PBE0-D3(BJ) predicts that the gas-phase reaction Ru(hfac)3 → Ru(hfac)2 + hfac (hfac: hexafluoroacetylacetonato) has a shortest Ru-O distance to the leaving ligand in the reactant of 1.987 Å, a longest Ru-O bond length to the leaving ligand in the reactant of 2.009 Å, a Wiberg-Mayer bond order to the leaving group (total) of 0.90, a Σq_Bader over the atoms of the leaving ligand, reactant state of -0.58 e and an unrelaxed electronic dissociation energy of 480 kJ/mol.
PBE0-D3(BJ) gives the gas-phase reaction Ru(mmp)3 → Ru(mmp)2 + mmp (mmp: 1-methoxy-2-methyl-2-propoxo) a shortest Ru-O distance to the leaving ligand in the reactant of 2.007 Å, a longest Ru-O bond length to the leaving ligand in the reactant of 2.219 Å, a Wiberg-Mayer bond order to the leaving group (total) of 0.76, a Σq_Bader over the atoms of the leaving ligand, reactant state of -0.58 e and an unrelaxed electronic dissociation energy of 437 kJ/mol.